- gaseous MoF2Cl, name: chlorodifluoromolybdenum: B2GP-PLYP-D3(BJ)//ωB97X-D3(BJ) (remark: not checked against measurements) first vertical ionization energy 9.54 eV, IE_ad 9.18 eV, vertical electron affinity 1.22 eV, EA (adiabatic) 1.68 eV, vertical detachment energy (VDE) of the anion 2.65 eV
- beta-silicon nitride in P6_3/m, carbon on the silicon site (CSi), charge -1, spin 1/2, about C1 symmetry, nucleus: N with 1 C at 1.44 Å and 2 Si at 1.75 to 1.76 Å, 1.44 Å from the atom with the most spin: HSE06 (remark: this charge is never the stable one) integrated p spin density inside the atomic PAW sphere 0.014 electrons